crystal & symmetry & system & functional & result & expt. \\
\hline
monoclinic As2O3 & P2_1 & - & r2SCAN+D3(BJ)-ATM & calculated smallest direct gap 3.994 eV & As2O3 (monoclinic, P21/c): band gap = 4.0 eV \\
K2MgGeS4 & C2 & (100) surface, 7.1 Å film & GW (G₀W₀@PBE) & calculated smallest direct gap 5.191 eV & - \\
HfS2 & R-3m & sheet, 2 layers & HSE12 & calculated smallest direct gap 3.303 eV; hole mass (harmonic mean over directions) 0.260 m_e & - \\
YInSe3 & P3m1 & - & mTASK & calculated smallest direct gap 1.843 eV & - \\